Computed values

Calculations on Sr/1H-MoTe2 monolayer with one upper-face Te monovacancy (one Sr atom, no substrate) (relaxed adsorption geometry, approach from above) with r²SCAN+rVV10 yield a net atomic charge of Sr from Bader analysis of 1.42 e, a Hirshfeld magnetic moment of Sr of 0.12 μ_B, a total spin moment M_tot of 2 μ_B, a shortest Sr–Mo distance d_min of 3.33 Å and a shortest Sr–Te distance d_min of 3.52 Å.